PET-OMat-S+D3(BJ) (machine-learned potential) run on Sr4Te3 [R-3m], at 0.5 GPa (remark: without LO-TO splitting) finished: highest-frequency Γ mode without LO–TO splitting = 152 1/cm
mTASK run on CsGeSbCl6 [P312] (remark: doubtful) finished: CBM effective mass = 1.58 m0
LDA run on Y-Zr-Al compound YZr2Al6 [P6/mmm] finished: calculated VBM–CBM gap = 0.00 eV
GW (G0W0@r2SCAN) run on SeOF2 [Pca2_1], at 4 GPa finished: calculated minimum direct band gap = 6.111 eV